Calculated properties

- Nb₂VN₃ in No. 187, +3.6% equibiaxial strain in (0001): CHGNet 0.3.0 (machine-learned potential) volume 11 Å³/atom
- LiAlF4 in R-3m, at 2.5 GPa: PET-OMAD-S+D3(BJ) (machine-learned potential) volume 9 Å³/atom